DD-PBE0 on HSE06 geometries run on corundum (Al2O3), H interstitial neighboring a Zr-for-Al substitution, charge +1, spin 1/2, about C1 symmetry, nucleus: O with 4 Al at 1.88 to 2.00 Å and 1 H at 2.12 Å, 2.12 Å from the atom with the most spin (remark: this charge is never the stable one) finished: isotropic ¹⁷O hyperfine constant A_iso = -18.9 MHz, ¹⁷O dipolar hyperfine coupling T (A∥ = a_iso + 2T) = -6.14 MHz, electric quadrupole interaction constant eQV_zz/h of O-17 = 2.24 MHz, N↑ − N↓ in the atom's Voronoi cell = 0.032 electrons